ordered Cd0.25Mg0.75S0.5Te0.5 (space group Pm), (001) biaxial strain, ε = +1.5% by PET-MAD-S 1.6 (machine-learned potential) → E(ε) − E(0) 3.222 meV per atom, mean in-plane stress (negative in compression) 1.160 GPa
copper(I) dicyanamide (CuC2N3) (space group Cmcm) by PET-OMAD-S+D3(BJ) (machine-learned potential) → mean atomic volume 12.4 Å³/atom